| Formula | Symmetry | Theory | Volume [Å³/atom] |
|---|---|---|---|
| ZrFe2B2 | I4/mmm | DFT (r2SCAN) | 10.7 |